Simulation summary

| compound | system | theory | remark | result |
|---|---|---|---|---|
| antiparallel bilayer of SnS2 with its upper layer shifted 1/6 of the cell's long diagonal from AbC CbA stacking | at -2% biaxial strain, sites lettered from the bottom, anions in capitals, AbC AcB is at 1/3 | r2SCAN+rVV10 | not checked against measurements | energy relative to AbC AcB stacking 43.08 meV per unit cell; interlayer spacing between the facing atomic planes 3.492 Å; electrostatic potential step (vacuum above minus below) -0.2 mV |
| stack of two oppositely oriented ZrSe<sub>2</sub> monolayers halfway between the AbC AcB and AbC BaC arrangements | +2% in-plane biaxial strain, sites labeled bottom to top, uppercase for anions and lowercase for cations | r2SCAN+rVV10 | not checked against measurements | energy relative to AbC AcB stacking 13.54 meV per unit cell; interlayer spacing between the facing atomic planes 3.261 Å |
| an antiparallel bilayer of HfSe2 in AbC CbA stacking | at -2% biaxial strain, sites lettered from the bottom, anions in capitals | LDA | not checked against measurements; rough, as the gap is nearly or fully closed | energy relative to AbC AcB stacking 57.60 meV per unit cell; interlayer spacing between the facing atomic planes 3.474 Å |
| stack of two oppositely oriented PtS<sub>2</sub> monolayers halfway between the AbC AcB and AbC BaC arrangements | +2% in-plane biaxial strain, sites labeled bottom to top, uppercase for anions and lowercase for cations | r2SCAN+rVV10 | not checked against measurements | energy relative to AbC AcB stacking 25.12 meV per unit cell; interlayer spacing between the facing atomic planes 2.999 Å |
| antiparallel bilayer HfS<sub>2</sub> with eclipsed interfacial anions (AbC CbA stacking) | -2% in-plane biaxial strain, sites labeled bottom to top, uppercase for anions and lowercase for cations | LDA | not checked against measurements | energy relative to AbC AcB stacking 48.84 meV per unit cell; interlayer spacing between the facing atomic planes 3.343 Å |